formula  method  remark  log10 of the effective first-order rate constant in s⁻¹ for 100 Pa of coreactant at 200 °C  log10 of the effective first-order rate constant in s⁻¹ for 100 Pa of coreactant at 300 °C  log10 of the effective first-order rate constant in s⁻¹ for 100 Pa of coreactant at 400 °C
gas-phase reaction WO2I2 + H2 → WO2HI + HI  transition-state theory on ωB97M-V//PBE0-D3(BJ)  not checked against measurements  -12.1  -9.3  -7.3
gas-phase reaction Ta(NtBu)(NEt2)3 + H2 → Ta(NtBu)H(NEt2)2 + HNEt2  transition-state theory on PBE0-D3(BJ)  not checked against measurements  -7.6  -5.7  -4.3